DFT results

Crystal & System & Theory & Remark & log10 k$_{fwd}$ (s⁻¹) at 200 °C & log10 k$_{fwd}$ (s⁻¹) at 300 °C & log10 k$_{fwd}$ (s⁻¹) at 400 °C & log10 of the backward rate constant in site⁻¹ s⁻¹ at 300 °C and unit coverages \\
\hline
RuOF* → RuO* + F* on Ru(0001) already carrying 5.9 × 10¹⁴ I adatoms/cm² & surface cell area 1.02 nm² & harmonic transition-state theory on optB88-vdW//rev-vdW-DF2 & the same calculation in rev-vdW-DF2 missed its lab check on clean surfaces' barriers; the barrier may be too low, as DFT didn't follow the whole path & 4.5 & 5.8 & 6.7 & 2.6 \\
surface reaction CHCCH_ads → CHC_ads + CH_ads over Mo(110) & - & harmonic transition-state theory on rev-vdW-DF2 & this method missed its lab check on barriers & 7.9 & 8.9 & 9.5 & 1.5 \\